r2SCAN+rVV10 gives free-standing TiO2 in the rutile structure (P42/mnm, (101) slab, thickness = 6 cation layers) (2×1 supercell, 1 H2O adsorbed on each surface per 50 Å² cell) (remark: not checked against measurements) a mean surface M–(μ_2-O) bond distance of 1.83 Å, an average net atomic charge (Bader) of surface oxygen with 2 cation neighbors of -1.09 e, a mean surface M–(μ_3-O) bond distance of 2.00 Å, an average net atomic charge (Bader) of surface oxygen with 3 cation neighbors of -1.20 e, an average metal–OH bond length of surface μ_1-OH of 1.88 Å and a mean Bader charge of surface μ_1-OH of -0.59 e. r2SCAN+rVV10 gives a free-standing (001) film of 6 cation layers cut from polar orthorhombic (Pca21) ZrO2 (polar axis c, at +3% biaxial strain, bare, faces named by its polarization as cut) (remark: not checked against measurements; the film left that phase as it relaxed, and what it became depends on the search) a mean bond length of oxygen with 2 cation neighbours on the negatively polarised face of 1.98 Å, an average partial charge (Bader) of O with cation coordination number 2 at the negative polar surface of -1.21 e, a mean bond length of oxygen with 4 cation neighbours on the negatively polarised face of 2.27 Å and an average partial charge (Bader) of O with cation coordination number 4 at the negative polar surface of -1.39 e. r2SCAN+rVV10 predicts that a free-standing (-101) film of 3 cation layers cut from monoclinic (P21/c) HfO2 (bare) (remark: not checked against measurements; the film left that phase as it relaxed, and what it became depends on the search) has a mean surface M–(μ_2-O) bond distance of 1.99 Å, an average net atomic charge (Bader) of surface oxygen with 2 cation neighbors of -1.27 e, a mean surface M–(μ_3-O) bond distance of 2.10 Å and an average net atomic charge (Bader) of surface oxygen with 3 cation neighbors of -1.29 e. r2SCAN+rVV10 gives a vacuum-separated Hf0.5Zr0.5O2 (010) slab containing 6 cation planes and constructed from the nonpolar orthorhombic structure (space group Pbcn) (hkl relative to a 4.9 Å × 5.7 Å × 5.2 Å cell, alternating Hf and Zr cation planes, each surface covered with 1 H2O per 26 Å² cell) (remark: not checked against measurements; it may have no barrier to the lower form; sensitive to the arrangement of H; only metastable) a ⟨d_M–O⟩ for μ_2-O at the lower-E_vac surface of 1.96 Å, a mean Bader partial charge of O with cation coordination number 2 at the lower-vacuum-level termination of -1.25 e, a ⟨d_M–O⟩ for μ_3-O at the lower-E_vac surface of 2.10 Å, a mean Bader partial charge of O with cation coordination number 3 at the lower-vacuum-level termination of -1.34 e, a mean bond distance of OH attached to 1 cation on the side with the lower vacuum level of 2.00 Å and an average Bader charge of OH bonded to 1 cation on the surface with the lower vacuum level of -0.66 e. r2SCAN+rVV10 predicts that a free-standing (110) film of 4 cation layers cut from rutile (P42/mnm) GeO2 (bare) (remark: not checked against measurements) has a mean surface M–(μ_2-O) bond distance of 1.79 Å, an average net atomic charge (Bader) of surface oxygen with 2 cation neighbors of -1.21 e, a mean surface M–(μ_3-O) bond distance of 1.91 Å and an average net atomic charge (Bader) of surface oxygen with 3 cation neighbors of -1.27 e.